r²SCAN predicts that Hf3Pt12Zn (P4/mmm) has an unscreened Drude plasma frequency ħω_p of 2.95 eV, a smallest principal value of unscreened ħω_p of 2.47 eV, a solar absorptivity of the opaque material of 44 %, a light transmittance τv of a 10 nm layer of 12 %, a spectral width of the hyperbolic regime of 0.00 eV and an avg. Im ε_inter for λ from 800 to 2500 nm of 21. r2SCAN+rVV10 predicts that PbCuInCl6 (P-31c) has an occupied In 5s band centre relative to the VBM of -7.93 eV, an In 5p orbital occupancy per atom of 1.4, a Cl 3p orbital occupancy per atom of 5.5 and an occupied Cl 3p band centre relative to the VBM of -4.21 eV. HSE predicts that EuThGe2O7 (C2) has a computed min. direct gap of 1.58 eV. r2SCAN+U gives AgCuMnCl6 (C2/c) an ωp of 0.57 eV, a Fermi velocity vF (rms) of 1.70 ×10⁵ m/s, a figure of merit ρ0λ of 282 ×10⁻¹⁶ Ω m², a minimum plasma frequency of 0.25 eV, a maximum Drude plasma frequency of 0.80 eV and a resistivity × MFP along the best axis of 157 ×10⁻¹⁶ Ω m². r²SCAN predicts that Mg3RhCu2In3 (P-62m) has an ωp of 5.13 eV, a Fermi velocity vF (rms) of 7.48 ×10⁵ m/s, a figure of merit ρ0λ of 15.4 ×10⁻¹⁶ Ω m², a minimum plasma frequency of 4.42 eV, a maximum Drude plasma frequency of 5.44 eV and a resistivity × MFP along the best axis of 14.2 ×10⁻¹⁶ Ω m². r2SCAN+rVV10 predicts that CrTeBr (P3m1) has a ratio of bulk modulus to shear modulus of 1.72, a longitudinal speed of sound of 2.94 km s⁻¹, a shear wave velocity of 1.68 km s⁻¹, a vm of 1.87 km s⁻¹, a Debye temperature of 186 K and a minimum lattice thermal conductivity κ_min of 0.39 W/m-K. r²SCAN gives Ho4Ni2InGe4 (C2/m) a volume-normalized absorption cross section of a small nanosphere in water (400–700 nm) of 13 μm²/μm³ and a volume-normalized absorption cross section of a small nanosphere in water (700–1350 nm) of 4.9 μm²/μm³. r2SCAN+rVV10 predicts that EuSnBr4 (R-3m) has a computed energy gap including spin-orbit interaction of 0.00 eV. r2SCAN+U shifted to the HSE06 gap gives Li4CoIrO6 (C2) an index of refraction at 589 nm for light polarized 57° from the c-axis of 2.20, an index of refraction at 589 nm for light polarized 43° from the c-axis of 2.44 and a refractive index at 589 nm in a direction 42° from the a axis of 2.96. r²SCAN predicts that Cr3Fe (Cmmm) has a mean Bader basin volume V_Bader of Cr of 12.9 Å³ and a mean Bader basin volume V_Bader of Fe of 13.1 Å³. r²SCAN predicts that Fe2Ni3Pt3 (Pmmm) has a total DOS at the Fermi energy calculated with SOC of 0.55 per eV per atom and a cohesive energy Ec including the spin-orbit interaction of 5.05 eV atom⁻¹. r²SCAN gives TiTaCuAu (P4mm) a minimum tantalum–copper bond distance d_min of 2.67 Å, a minimum copper–gold bond distance d_min of 2.70 Å and a minimum titanium–gold bond distance d_min of 2.73 Å. r²SCAN gives MnZn2Ga (P4/mmm) an electric field gradient Vzz at Mn of -0.13 ×10²¹ V/m², a Mn quadrupolar asymmetry parameter ηQ of 0.00, a magnitude of e²qQ/h at the Mn site of 1.05 MHz, a highest zero-field quadrupole resonance frequency of the Mn nuclei of 0.315 MHz, an electric field gradient Vzz at Zn of 2.62 ×10²¹ V/m² and a Zn quadrupolar asymmetry parameter ηQ of 0.29. r2SCAN+rVV10 gives CsThTe2Br (P2_1/m) a convex hull distance ΔE_hull of 48 meV per atom, an atomization energy per atom of 4.35 eV atom⁻¹, a calculated density of 5.38 g/cc and a formation energy with SOC of -1.629 eV atom⁻¹. r²SCAN gives MgCr6P4 (P-6m2) an orbital-resolved DOS at EF for Cr 3d (eV⁻¹ per Cr atom) of 0.69 and an orbital-resolved DOS at EF for P 3p (eV⁻¹ per P atom) of 0.12. r²SCAN predicts that Hf2MoPt (Fm-3m) has an elastic shear modulus of 89.7 GPa, a Young's modulus (Y) of 232 GPa, a negative ratio of transverse to axial strain of 0.30, a calculated density of 15.1 g/cc, a bulk modulus of elasticity of 189 GPa and a Ranganathan–Ostoja-Starzewski anisotropy index of 0.09.